acetylacetone (enol) adsorbed on amorphous SiO2 with 4.1 OH per nm², molecularly adsorbed at 0.69 per nm² by r2SCAN+rVV10 (remark: one small patch, and a learned potential made the glass; the surface is metastable, as it has a lower form) → closest H···O hydrogen-bonding contact, surface O-H as donor 1.68 angstrom, largest-magnitude change in C-O bond length on adsorption (signed) 0.020 angstrom, largest change in d(C–C) from the free to the adsorbed molecule -0.011 angstrom